Calculated properties

- TaVTe2 (R-3m, no. 166): DFT (LDA) E_f 0.2 eV atom⁻¹
- PtNiGe (P3m1, no. 156): DFT-PBE E_f -0.3 eV atom⁻¹
- CuBiO2 (P4mm, no. 99): MACE-MPA-0 (machine-learned potential) (remark: doubtful: it includes the strain energy of another functional's geometry) E_f -0.9 eV atom⁻¹
- Lu5Co4Ni15C6 (P6/mmm, no. 191): DFT-PBE E_f -0.1 eV atom⁻¹
- ScYSi2O7 (C2, no. 5): DFT-PBE E_f -3.1 eV atom⁻¹
- Ga4TeSe3 (P3m1, no. 156): vdW-DF-cx E_f -0.5 eV atom⁻¹
- InAl6P2Sb5 (R3m, no. 160): MACE-MPA-0 (machine-learned potential) E_f -0.2 eV atom⁻¹
- CdCrF4 (I4/mcm): DFT-PBE E_f -2.2 eV atom⁻¹